Simulation summary

| Compound | Space group | Case | Theory | Remark | Computed smallest direct gap [eV] |
|---|---|---|---|---|---|
| SrF2 | P-62m | - | GLLB-SC | - | 12.46 |
| CdMg<sub>3</sub>O<sub>2</sub>S<sub>2</sub> | C2, monoclinic | constrained to the Mg<sub>3</sub>ZnO<sub>2</sub>S<sub>2</sub> lattice | DSH | - | 4.116 |
| In<sub>3</sub>BN<sub>2</sub>P<sub>2</sub> | P-4m2, tetragonal | +1.5% isotropic strain within the (001) plane | HISS+SOC | doubtful | 0.213 |
| AuBa<sub>2</sub>As | Fm-3m, cubic | - | M06-HF | - | 5.350 |